## C1 S2 [#136]
AFQMC results
cohesive energy: 4.179 eV/atom

## Cu3 In1 S4 Sr1 [#40]
DFT-r2SCAN results
energy of formation: -0.9 eV/atom

## Bi1 Cs1 O5 Sr2 [#71]
LMBJ results
mean electron mass: 0.84 m_e

## Ba2MgS3 [P-3m1]
DFT-r2SCAN results
energy of formation: -2.0 eV/atom

## Al1 Ir1 Li1 Nb1 [#111], +0.8% (100) biaxial strain
PET-MAD-S 1.6 (machine-learned potential) results
volume: 15 Å³/atom

## TaW2CN2 [P3m1]
DFT-PBEsol results
volume: 10 Å³/atom

## La3AgN3 [P4/mmm]
vdW-DF-C09 results
energy of formation: -1.4 eV/atom

## C6 N4 [#14], pressure: 2 GPa
r2SCAN+D3(BJ) results
volume: 13 Å³/atom

## Cu1 Ga2 V1 [#123]
N12 results
elastic Debye temperature: 439.3 K

## Ge2 Ni6 Si1 [#189]
DFT-PBEsol results
lowest optical phonon at the zone centre (negative if imaginary): 114.6 cm⁻¹

## Ga3 La1 Mg4 [#123]
vdW-DF-C09 results
density of states within about 0.2 eV of the Fermi level: 0.368 states/eV per atom

## Ni2SiO4 [Fd-3m]
MVS results
remark: doubtful: the differences between the cells may be largely numerical noise or rounding
computed band gap: 2.3 eV